formula & system & theory & remark & ²H quadrupole coupling C_Q (eQV_zz/h) [MHz] & quadrupolar asymmetry parameter η$_{Q}$ \\
\hline
amorphous InGaZnO$_{4}$ quenched at 270 K/ps & H atom (of a hydroxyl; nearest O at 0.971 and 1.97 Å; its O has Ga at 1.92 Å (which has 5 O), Zn at 2.01 Å (4 O), In at 2.50 Å (5 O)) at interstitial H (charge -1; as a hydroxyl; nearest metals Zn at 2.4 Å, Ga at 2.4 Å, Ga at 2.5 Å, In at 2.7 Å and Zn at 2.7 Å) & r2SCAN & such values missed their lab check, which had only other elements; a learned potential made the glass; the structure isn't a minimum in HSE06; it may ionize in a larger cell; metals trap two of the electrons, and in HSE06 such forms are almost never as stable as charge +1 & 0.278 & 0.05 \\